K2Au8SnGe3 in Fmm2, no. 42 | DFT (PBE) | density: 10.19 g/cm^3 | average nearest-neighbour interatomic distance: 2.785 Å | lattice parameter a: 8.097 Å | unit-cell parameter b: 12.74 Å | lattice constant c: 12.58 Å | average distance from Sn to its 8 nearest neighbors: 2.927 Å
CdMg3O4 in Pm, no. 6 | DFT (PBEsol) | density: 4.011 g/cm^3 | average nearest-neighbour interatomic distance: 1.993 Å | lattice parameter a: 5.293 Å | unit-cell parameter b: 3.333 Å | lattice constant c: 5.852 Å | lattice angle β of the conventional cell: 90.36 °
Hf2ZrTiO8 in P-42m, no. 111 | DFT (PBE) | density: 7.890 g/cm^3 | average nearest-neighbour interatomic distance: 2.005 Å | lattice parameter a: 5.079 Å | lattice constant c: 5.092 Å | average distance from Ti to its 4 nearest neighbors: 1.870 Å
K3NaTe2O8 in P-3m1, no. 164 | DFT (PBEsol) | density: 3.548 g/cm^3 | average nearest-neighbour interatomic distance: 2.043 Å | lattice parameter a: 6.060 Å | lattice constant c: 7.703 Å | average distance from Te to its 4 nearest neighbors: 1.835 Å